First-principles data

formula  symmetry  functional  remark  result
ZrSiS4  R-3m  PET-OMat-S (machine-learned potential)  -  C11 83.78 GPa; C12 112.6 GPa; C13 60.05 GPa; C33 80.30 GPa; C44 24.39 GPa
cubic GeTa  #216  PET-OMat-S (machine-learned potential)  doubtful: the cell is unstable against strain in DFT  C11 89.62 GPa; C12 88.95 GPa; C44 -15.79 GPa
cubic OSn  #225  WC  -  C11 149.5 GPa; C12 87.40 GPa; C13 97.83 GPa; C33 140.4 GPa; C44 42.72 GPa
rhombohedral KNbSe3  #160  DFT (PBE)  doubtful: the cell is unstable against strain in DFT  C11 67.98 GPa; C12 35.63 GPa; C13 24.29 GPa; C33 54.18 GPa; C44 -5.95 GPa
CaCdAsI  P-6m2  MACE-MPA-0 (machine-learned potential)  -  C11 31.74 GPa; C12 39.12 GPa; C13 12.44 GPa; C33 87.40 GPa; C44 9.70 GPa
tetragonal AsMg2PSr  #99  PET-OMAD-S (machine-learned potential)  -  C11 85.91 GPa; C12 10.41 GPa; C13 27.96 GPa; C33 61.98 GPa; C44 -4.53 GPa
tetragonal NbO6PbRu2  #123  MACE-MPA-0 (machine-learned potential)  -  C11 319.4 GPa; C12 101.8 GPa; C13 155.4 GPa; C33 300.9 GPa; C44 -3.62 GPa
cubic Cd  #225  PET-OMat-S (machine-learned potential)  -  C11 57.67 GPa; C12 28.93 GPa; C44 -3.50 GPa